{"formula": "a-Si3N4 with an areal density of 4.3 per nm² for NH2 and 4.3 per nm² for NH", "case": "full inhibitor layer of hexafluoroacetylacetone (enol) (bound by Hhfac + NH2* → C5HO2F6* + NH3), 1.7 molecules per nm² in a 1.16 nm² surface cell", "xc": "r2SCAN+rVV10", "remark": "this method missed its lab check on layers' densities and losses; one patch of a glass that a learned potential made; the slab has a lower form", "mean reaction energy per molecule [eV]": -0.69, "reaction energy of putting back the most weakly held molecule [eV]": -0.72}
{"formula": "amorphous SiO2 surface bearing 4.1 OH groups per nm²", "case": "full inhibitor layer of octylphosphonic acid (bound by OctPO3H2 + OH* → PC8H18O3* + H2O), 4.1 molecules per nm² in a 1.45 nm² surface cell", "xc": "optB88-vdW//r2SCAN+rVV10", "remark": "r2SCAN+rVV10 missed its lab check on layers' densities and losses; one patch of a glass that a learned potential made; the slab has a lower form", "mean reaction energy per molecule [eV]": -1.10, "reaction energy of putting back the most weakly held molecule [eV]": -1.24}
{"formula": "clean (111) surface of copper", "case": "full inhibitor layer of hexamethyldisilazane (bound by SiMe3(NHSiMe3) → Si2C6H18N* + ½ H2), 2.7 molecules per nm² in a 1.48 nm² surface cell", "xc": "RPBE//r2SCAN+rVV10", "remark": "r2SCAN+rVV10 missed its lab check on layers' densities and losses; the full layer is unfavourable at 200 °C and 100 Pa; this layer may not form", "mean reaction energy per molecule [eV]": 1.87, "reaction energy of putting back the most weakly held molecule [eV]": 1.76}
{"formula": "bare W(110)", "case": "full inhibitor layer of pyrrole (bound by pyrrole → C4H4N* + ½ H2), 1.48 nm² cell, 4.7 molecules per nm²", "xc": "optB88-vdW//r2SCAN+rVV10", "remark": "r2SCAN+rVV10 missed its lab check on layers' densities and losses; the full layer is unfavourable at 200 °C and 100 Pa", "mean reaction energy per molecule [eV]": -1.11, "reaction energy of putting back the most weakly held molecule [eV]": -0.40}